Calculated properties

- Mg3Pt3Zn2 in P63/mcm, Ga substituting for Zn, 1 in 8: GAM density of states N(E) averaged over approximately E$_{F}$ ± 0.4 eV 0.389 states/eV per atom
- AsSeCl in C2/m, sheet, 1 layer: r2SCAN CBM depth below vacuum 4.79 eV
- AsLiSSe(0 1 0) surface in Cm, #8, 13.2 Å slab: r2SCAN calculated E$_{g}$ 1.01 eV
- AuCuSn$_{2}$ in P3m1, #156, In substitutional on Sn ($\mathrm{In_{Sn}}$) (site 4 of 8), 1-in-24 replacement: SOGGA (remark: doubtful: it includes the strain energy of another functional's geometry) ΔE$_{sub}$ 0.06 eV
- SnS2 in Fd-3m: HSE06@PBE calculated minimum direct energy gap 2.152 eV; vs lab value: SnS2 (CdI2 type (C6), P-3m1): smallest direct gap 2.88 eV (direct transition, optical absorption)
- Sr2Pd4Zn3In in P-4m2, neutral Zn vacancy (5-fold site), 30-atom cell: r2SCAN density of states N(E) averaged over approximately E$_{F}$ ± 0.4 eV 0.372 states/eV per atom
- Cu2HgSnTe4 in I-42m, Ni substituting for Sn, 1 in 4: r2SCAN (remark: doubtful: the moment doesn't fit the electron count, so bands are partly filled on this k-mesh) net spin magnetic moment per cell 1.749 μ_B, maximum local spin moment 0.828 μ_B
- Ti2CPb in C2/m: HSE12s calculated E$_{g}$ 0.00 eV
- AuNiPdZn$_{3}$ in I4/mmm, #139: SevenNet-0 (machine-learned potential) (remark: doubtful: it relaxed to a cell whose proportions differ from the given one's by over 8%) E$_{f}$ -0.36 eV per atom
- W2S3Te, sheet: HSE06 a-axis length 3.247 Å, b-axis length 5.585 Å, vertical height h between the lowest and highest atoms 3.481 Å
- Ge$_{2}$HfNi$_{2}$ in I4/mmm, #139, neutral antisite Ge on the Ni sublattice ($\mathrm{Ge_{Ni}}$), 25-site supercell: HSE12s density of states N(E) averaged over approximately E$_{F}$ ± 0.4 eV 0.255 states/eV per atom
- rock-salt baria in Fm-3m, #225, Si substitutional on O ($\mathrm{Si_{O}}$), 3.7% Si doping: PBEsol net spin magnetic moment per cell 2 μ_B, maximum local spin moment 0.987 μ_B
- As$_{2}$O$_{3}$ (arsenious oxide), Si substitutional on As ($\mathrm{Si_{As}}$) (site 2 of 2) in a sheet, 1-in-8 replacement: r2SCAN ΔE$_{sub}$ -1.56 eV
- Hf$_{2}$O$_{8}$TiZr in I-4, #82, neutral antisite Zr on the Hf sublattice ($\mathrm{Zr_{Hf}}$) (8-fold site), 48-site supercell: r2SCAN avg. 1NN radial relaxation around the defect (+ outward, − inward) 0.011 Å, maximum displacement of a host atom from its unrelaxed position 0.015 Å
- TaNb3Mo4 in Pmmm, neutral Mo-on-Nb antisite (site 1 of 2), 32-atom cell, from the pure elements: r2SCAN ΔE$_{f}$ 0.03 eV
- Hf$_{6}$In$_{2}$N(0001) surface in P-3m1, #164, 10.2 Å slab: r2SCAN WF 4.32 eV
- NiAs-type IrSn in P63/mmc, Ca substituting for Sn, 2.78% Ca: PBEsol density of states N(E) averaged over approximately E$_{F}$ ± 0.4 eV 0.441 states/eV per atom
- Cl$_{3}$CrFTl$_{2}$ in Immm, #71: r2SCAN a-axis length 3.953 Å, b-axis length 5.260 Å, cell parameter along the c axis 16.59 Å, volumetric mass density 5.644 g/cm^3, average distance from each atom to its closest neighbor 2.567 Å, mean nearest-neighbor distance d$_{NN}$(Cl) 2.557 Å
- IrNi3Ge2 in Pmc21, Ga substituting for Ge (next to 4 Ir and 5 Ni), 1 in 8: PBEsol density of states N(E) averaged over approximately E$_{F}$ ± 0.4 eV 0.489 states/eV per atom
- IrLiO$_{6}$Sr$_{3}$ in R-3c, #167: vdW-DF density of states N(E) averaged over approximately E$_{F}$ ± 0.4 eV 0.391 states/eV per atom, spin polarization near the Fermi level -55.13 %, maximum local spin moment 1.033 μ_B
- CoNb(10-10) surface in P6$_{3}$/mmc, #194, 4.3 Å slab: PBEsol+SOC surface energy γ 2.98 J m-2
- IrP$_{4}$Rh in Pc, #7: HSE06 volumetric mass density 7.790 g/cm^3, average distance from each atom to its closest neighbor 2.240 Å, a-axis length 5.723 Å, b-axis length 5.779 Å, cell parameter along the c axis 5.826 Å, cell angle beta (conventional cell) 112.0 degrees
- Pt$_{8}$V, (110) thin film, approximately 12 Å thick, with Ni on the outermost Pt sites: PBEsol total magnetic moment per atom 0.04 μB/atom
- PtS$_{2}$Se$_{2}$Sn in Cm, #8: HSE06+D3 calculated minimum direct energy gap 1.892 eV
- ordered Hf$_{0.5}$Ti$_{0.5}$S$_{2}$(1 0 0) surface in P2$_{1}$, #4, 17.4 Å slab: HSE06 surface energy γ 0.49 J m-2
- ordered Ge$_{0.5}$Si$_{0.5}$O$_{2}$(0 0 1) surface in P-42$_{1}$m, #113, 11.2 Å slab: revTPSS CBM depth below vacuum 5.07 eV
- B19 TiPd in Pmma, Co substituting for Pd, 25% Co: LDA density of states N(E) averaged over approximately E$_{F}$ ± 0.4 eV 1.172 states/eV per atom
- Mg3Pd3Ga2 in Cmcm, (110) surface, 7.7 Å film: r2SCAN average distance from each atom to its closest neighbor 2.564 Å, vertical distance between the film's topmost and bottommost nuclei 6.800 Å, shortest nearest-neighbor distance 2.432 Å
- Co$_{3}$GaSc$_{4}$ in P4/mmm, #123: MACE-MPA-0 (machine-learned potential) volume 16.2 A^3/atom
- Ta3Ru3GeSi2 in P-62m: N12 E$_{f}$ -0.67 eV per atom
- AgCs$_{2}$CuO$_{4}$(0 1 0) surface in Amm2, #38, 5.2 Å slab: r2SCAN+rVV10 VBM depth below vacuum 3.23 eV
- AlCu$_{2}$S$_{3}$ in Cm, #8: HSE06 density of states N(E) averaged over approximately E$_{F}$ ± 0.4 eV 0.395 states/eV per atom